Calculated properties

Q: What does PBEsol give for the band of the Hf-S stretch of SH bonded to Hf (mixed with the torsion of SH bonded to Hf; one mode per cell) at the reacting site after the step O-HfBr3* + H2S → O-HfBr2(SH)* + HBr (earlier: HfBr4 binds at O-H and loses Br as HBr) on α-cristobalite SiO₂(101) surface with 4.9 single silanol groups per nm² (1.6 nm² cell) (remark: such values missed their lab check in r2SCAN+rVV10; the product may have lower forms; less sure, as it couples to atoms that were held)?
A: The harmonic wavenumber is 334 cm-1.

Q: What does r2SCAN+rVV10 give for the band of the antisymmetric deformation of CH3 bonded to N (mixed with the umbrella of CH3 bonded to N; 4 modes per cell) at the reacting site after the step SiMe3(NMe2) → SiMe3* + NMe2* on bare hexagonal La2O3(0001) (1.2 nm² cell) (remark: such values missed their lab check in r2SCAN+rVV10; the product may have lower forms)?
A: The harmonic wavenumber (intensity-weighted mean) is 1481 cm-1 and the harmonic wavenumber with D in place of H is 1066 cm-1.